Calculated properties

At the DFT-PBEsol level, TiTaO4 (Cmmm) (at 5 GPa) shows a first-shell O bond distance (max.) of 2.015 angstrom and a (V − V$_{0}$)/V$_{0}$ of -2.098 %.
At the DFT (LDA) level, NaTl-type LiCd (Fd$\bar{3}$m, #227) shows a density of electronic states g(E) within roughly 0.2 eV on either side of the Fermi level of 0.328 states/eV per atom and an average Fermi velocity of 10.29 10⁵ m/s.
At the DFT-PBEsol level, ScAl3B2N6 (P1) shows a cell volume per atom of 9.2 A^3/atom.
At the DFT (LDA) level, YCd2Si2 (P-3m1) shows a density of states at the Fermi energy of 0.354 states/eV per atom.
According to Stillinger-Weber (force field), trigonal Cd$_{4}$Hg$_{2}$STe$_{5}$ (P3m1, #156) has a min. optical phonon freq. at Γ (imag. as negative) of 23.33 1/cm.
According to LDA+U, MgCuO2 (P4mm) has a calculated bandgap energy of 0.00 eV.
According to PET-MAD-S 1.6 (machine-learned potential), WMo3N4 (P2/m) has a bulk modulus of 307 GPa.
According to DFT-PBEsol, rhombohedral PbSiSb$_{2}$ (R3m, #160) has a crystal density of 6.220 g/cc, a mean nearest-neighbour (NN) spacing of 2.749 angstrom, a cell parameter a of 4.741 angstrom, a cell length c of 19.70 angstrom and a ⟨d$_{NN}$⟩ (Sb site, 4-fold coordination) of 2.858 angstrom.
According to PET-OMAD-S (machine-learned potential), rhombohedral niobium titanium nitride (NbTiN$_{2}$) (R3m, #160) has an elastic stiffness coefficient c$_{44}$ of 45.48 GPa, a Poisson's ratio (Hill) of 0.399, a longitudinal sound speed in the polycrystalline material of 7.024 km/s, a transverse elastic wave velocity in the polycrystal of 2.876 km/s and a θ$_{D}$ from the mean sound velocity of 418.5 K.
According to PW91, CaCu5-type lanthanum pentanickel (under biaxial strain of +0.8% in the (0001) plane) has a magnetic moment of 0.24 μ_B/atom.
At the PET-OMat-S (machine-learned potential) level, ZrSiC2 (P3m1) (-0.8% biaxial strain in the (0001) plane) shows a strain-induced change in total energy of 1.760 meV per atom and a mean in-plane stress (negative in compression) of -2.652 GPa.
According to CHGNet 0.3.0+D3(BJ) (machine-learned potential), W3MoS8 (P-6m2) has a cell volume per atom of 17.7 A^3/atom.
According to MEAM (force field), NiAl2 (P-3m1) (+0.5% biaxial strain in the (0001) plane) has a cell volume per atom of 14.1 A^3/atom.
At the LAK level, rhombohedral ordered Hf$_{0.2}$Zr$_{0.4}$Ti$_{0.4}$N (R3m, #160) (under biaxial strain of -1.5% in the (0001) plane) shows a density of electronic states g(E) within roughly 0.2 eV on either side of the Fermi level of 0.342 states/eV per atom.
At the MACE-MPA-0 (machine-learned potential) level, LiInSn2As4 (I-4) (at 3 GPa) shows a cell volume per atom of 26.5 A^3/atom.
At the DFT-PBEsol level, trigonal magnesium zinc oxide (MgZn$_{5}$O$_{6}$) (P3m1, #156) (+2% uniaxial deformation along [1$\bar{1}$00], cell otherwise fixed) shows a strain-induced change in total energy of 2.226 meV per atom.